Simulation summary

r2SCAN predicts that the Ti₃B₂(110) surface (P4/mbm) has an E_surf of 2.73 J/m^2.
r2SCAN gives the (111) surface of Sm2Zr2O7 (Fd-3m) (remark: may be polar) an E_surf of 1.66 J/m^2.
PBEsol predicts that the SrSc₂O₄(001) surface (Pnma) has an E_surf of 1.12 J/m^2.
r2SCAN predicts that the BiHg₈Cd₇O₁₆(130) surface (C2/m) has an E_surf of 0.43 J/m^2.
r2SCAN gives the (01-11) surface of NaCu3Sb2 (P-3m1) an E_surf of 0.56 J/m^2.
r2SCAN gives the Ag₁₆In₁₅AlSe₁₆S₁₆(100) surface (C2) (remark: perhaps lowered by a distortion) an E_surf of 0.53 J/m^2.
r2SCAN predicts that the Mg₂Rh₃Al(131) surface (Cmmm) has an E_surf of 1.89 J/m^2.
r2SCAN predicts that the Zr₃Zn₃C(211) surface (Fd3̄m) has an E_surf of 1.90 J/m^2.
r2SCAN+rVV10 gives the (10-12) surface of AlZr3N2 (P63/mmc) an E_surf of 2.04 J/m^2.
r2SCAN predicts that the Ba₂Ti₅O₉(210) surface (P4/mmm) has an E_surf of 1.26 J/m^2.
r2SCAN predicts that the Hf₂₄PbSi₁₅(011) surface (Imm2) has an E_surf of 2.03 J/m^2.
r2SCAN+rVV10 predicts that the Sr₃La(CN₂)₂F₅(112̄) surface (Cm) (remark: may be polar) has an E_surf of 1.16 J/m^2.
r2SCAN predicts that the (001) surface of Sr5Ca3Si4 (Pm) has an E_surf of 0.64 J/m^2.
r2SCAN predicts that the (11-23) surface of V6Fe7 (R-3m) has an E_surf of 2.59 J/m^2.
r2SCAN predicts that the MnNi₇(112) surface (P4/mmm) has an E_surf of 2.09 J/m^2.
r2SCAN predicts that the PrMg₂Ni₇Al₂(101̄1) surface (R3̄m) (no spin) has an E_surf of 1.50 J/m^2.
LDA predicts that the ordered W₀.₂₅Mo₀.₇₅(221) surface (Fm3̄m) has an E_surf of 3.56 J/m^2.
LDA gives the Zr₅Sn₃(101̄0) surface (P6₃/mcm) an E_surf of 1.77 J/m^2.
r2SCAN+rVV10 gives the rock-salt CdTe(100) surface (Fm3̄m) an E_surf of 0.38 J/m^2.
r2SCAN gives the Ge₃Sb₄O₁₂(110) surface (I4̄3d) an E_surf of 0.68 J/m^2.
r2SCAN predicts that the CuAu-type LiBi(201) surface has an E_surf of 0.40 J/m^2.
r2SCAN+rVV10 predicts that the L10 PtZn(101) surface (P4/mmm) has an E_surf of 1.80 J/m^2.
r2SCAN gives the (110) surface of Zr4N (Cmce) an E_surf of 2.06 J/m^2.
r2SCAN gives the Ca₃Ag₃Ga₈(112) surface (Immm) an E_surf of 0.98 J/m^2.
r2SCAN gives the KLaTe₄(310) surface (P4/nbm) an E_surf of 0.40 J/m^2.
r2SCAN predicts that the LaSbS₃(100) surface (Pna2₁) has an E_surf of 0.35 J/m^2.
PBEsol gives the Hf₂InC MAX phase(101̄1) surface (P6₃/mmc) an E_surf of 2.17 J/m^2.
r2SCAN predicts that the NiRhAs(110) surface (Pnma) (no spin) has an E_surf of 1.41 J/m^2.
r2SCAN gives the FeCo₃Al₂(101̄3) surface (P3̄m1) an E_surf of 2.55 J/m^2.
r2SCAN predicts that the orthorhombic BaNb₂O₆(011) surface (C222₁) has an E_surf of 0.95 J/m^2.
r2SCAN+rVV10 gives the Rh₂CuZn₃(131) surface (Cmmm) an E_surf of 2.02 J/m^2.
r2SCAN gives the YNi₆Ge₄(101̄0) surface (P6̄m2) (no spin) an E_surf of 1.63 J/m^2.